DFT results

transition-state theory on optB88-vdW//r2SCAN+rVV10 predicts that (1-ethyl-1,4-cyclohexadiene)(ethylbenzene)ruthenium adsorbed on a full inhibitor layer of aniline (bound by aniline → C6H6N* + ½ H2; 1.9 per nm²) on bare Ru(0001) surface (A = 1.57 nm², P = 10 Pa) (remark: not checked against measurements; with estimated vibrations) has a log10(θ) at adsorption-desorption equilibrium for the intact molecule, 250 °C, reactions ignored of -4.0.
PBEsol + Landauer transport gives oxygen interstitial in an asymmetric Σ27 CSL boundary of fcc rhodium, misorientation angle 35.4°, boundary planes (1 -4 1)/(-11 -4 5) (rank 46 among 146 sites, lowest MLIP energy first, solute density 1.09 nm⁻²) (remark: the same calculation in r2SCAN missed its lab check on pure metals' clean boundaries) an excess specific resistance relative to the clean boundary of 0.025 fΩ m², a specific resistance of 0.480 fΩ m², an electron reflection coefficient R (mean), (1 -4 1) side incidence of 53.1 %, an electron reflection coefficient R (mean), (-11 -4 5) side incidence of 52.7 % and a Landauer conductance per unit cross-sectional area of 1.101 ×10¹⁵ S/m².
rev-vdW-DF2 gives surface-bound CH$_{3}$C on the mixed Si/Ti-terminated (0001) plane of Ti$_{5}$Si$_{3}$ (cell cross-section 1.44 nm^2) (remark: not checked against measurements; the program warned about an electronic state) an E$_{f}$ per adsorbate at 0.7 nm⁻² (average, referenced to CH$_{4}$(g) and H$_{2}$(g)) of 0.68 eV, an E$_{f}$ per adsorbate at 2.8 nm⁻² (average, referenced to CH$_{4}$(g) and H$_{2}$(g)) of 0.94 eV, an E$_{f}$ per adsorbate at 5.6 nm⁻² (average, referenced to CH$_{4}$(g) and H$_{2}$(g)) of 1.35 eV, an E$_{f}$ per adsorbate at 6.9 nm⁻² (average, referenced to CH$_{4}$(g) and H$_{2}$(g)) of 1.50 eV, an E$_{f}$ per adsorbate at 8.3 nm⁻² (average, referenced to CH$_{4}$(g) and H$_{2}$(g)) of 1.64 eV and an E$_{f}$ per adsorbate at 9.0 nm⁻² (average, referenced to CH$_{4}$(g) and H$_{2}$(g)) of 1.81 eV.
transition-state theory on HSE06-D3(BJ)//r2SCAN+rVV10 gives the reaction Si-H* + SiMe3(NMe2) → Si-NMe2* + SiHMe3 (SiMe3(NMe2) = (dimethylamino)trimethylsilane) on (101)-oriented α-cristobalite SiO$_{2}$ with surface Si–H species at an areal density of 4.9 nm⁻² (A = 1.63 nm², P = 10 Pa) (remark: r2SCAN+rVV10 missed its lab check on sticking probabilities) a log₁₀ of the net reaction rate per surface site (s⁻¹) at 150 °C, side reactions ignored of -14.9, a log₁₀ of the net reaction rate per surface site (s⁻¹) at 250 °C, side reactions ignored of -12.6, a log₁₀ of the net reaction rate per surface site (s⁻¹) at 350 °C, side reactions ignored of -11.0 and a log₁₀ of the net reaction rate per surface site (s⁻¹) at 450 °C, side reactions ignored of -9.9.
r2SCAN predicts that a Ni$_{\mathrm{i}}$ center in NiAl (Pm-3m) (remark: not checked against measurements) has an effective defect formation energy in the stoichiometric compound at 300 °C of 4.05 eV.
RPBE//r2SCAN+rVV10 gives the removal of one surface atom as Ni(g) on initially bare NiSi(010) surface (Pnma, shortest axis b) at an adsorbed Br coverage of 14.2 nm⁻² (1.13 nm^2 surface supercell) (remark: not checked against measurements; a rebuilt layer, which a real surface needn't reach; an upper bound; the starting surface has a lower form) a removal energy at the easiest site found, with any ligands taken from the surface of 4.37 eV.
ωB97M-V//ωB97X-D3(BJ) predicts that the gas-phase dissociative electron attachment e⁻ + GeCl3(NHtBu) → GeCl3 + NHtBu⁻ (remark: not checked against measurements) has a minimum energy thermochemically required for the reaction at 0 K of 2.64 eV.
rev-vdW-DF2//r2SCAN+rVV10 gives the reaction H(g) → H(surface) on Cu(100) slab, initially bare, with H surface coverage of 3.9 atoms per square nanometre (1.01 nm^2 surface supercell) (remark: r2SCAN+rVV10 missed its lab check) a coverage-averaged reaction energy, 0 → this coverage of -2.53 eV.